hydroxylated (101) face of α-cristobalite SiO2 with 4.9 OH nm⁻² present as single silanols, band of the torsion of OH bonded to Si (mixed with the bend of SeH bonded to Hf; one mode per cell) at the reacting site after the step O-HfCl3* + H2Se → O-HfCl2(SeH)* + HCl (earlier: HfCl4 binds at O-H and loses Cl as HCl), 1.6 nm² supercell
functional: r²SCAN+rVV10
remark: the product may have lower forms; less sure, as it couples to atoms that were held
share of the named motion in the band: 72 %

interstitial H near the interfaces of the ZrO2/SiO2 stack on Si(001), 0.7 Å into the amorphous SiO2 from interface 1, the upper (001) face of Si against SiO2, bonded to 2 Si at charge +1, bonded to 1 Zr at charge -1
functional: DFT (r2SCAN)
remark: one site in one model; one charge is only metastable; its rebonding leaves an atom further out short of a bond; its depth differs with its charge; the same calculation in HSE06 missed its lab check
transition level above valence band of Si (0/-1): -0.73 eV

bare (0001)-oriented Ru, band of the symmetric Si-C stretch of CH3 bonded to Ru and Si (one mode per cell) at the reacting site after the step SiHMe3 → SiMe3* + H*, 1.0 nm² supercell
functional: rev-vdW-DF2
remark: the product may have lower forms
mean length of the stretching bonds: 1.934 Å

amorphous gallium-zinc oxide (5:1 Ga:Zn), O atom (neighbours Ga at 1.88 Å (which has 4 O), Ga at 1.90 Å (3 O), Zn at 2.03 Å (4 O), Ga at 2.21 Å (5 O); 2.71 Å from the defect) at interstitial H (charge -1; as H on metal; nearest metals Ga at 1.5 Å, Ga at 2.7 Å, Ga at 2.8 Å, Ga at 3.2 Å and Zn at 3.4 Å)
functional: LAK on r²SCAN geometries
remark: such values missed their lab check; a learned potential made the glass; usually not the lowest form at this charge
quadrupole coupling C_Q of ¹⁷O: -2.42 MHz
field-gradient asymmetry η: 0.87